Simulation summary

RPBE on rescaled PBEsol geometries run on MoSi2 (molybdenum disilicide), [1-11]-oriented step edge on the (110) face, C11b structure, unreconstructed, one layer high (remark: not checked against measurements; not resolved from the numerical error) finished: prefactor A of the repulsive energy per unit length A/w² between steps a distance w apart = 91 meV Å
RPBE on rescaled PBEsol geometries run on NiSi2 (nickel disilicide), close-packed ledge of type A, with a fourfold microfacet, on (111)-oriented surfaces, fluorite structure, unreconstructed, one layer high (remark: not checked against measurements; not resolved from the numerical error) finished: prefactor A of the repulsive energy per unit length A/w² between steps a distance w apart = -787 meV Å